Crystal	Case	Theory	Substitution energy [eV]
palmierite-type Sr3V2O8	P_{V} defect, 1 out of 8	DFT-HSE06	-0.29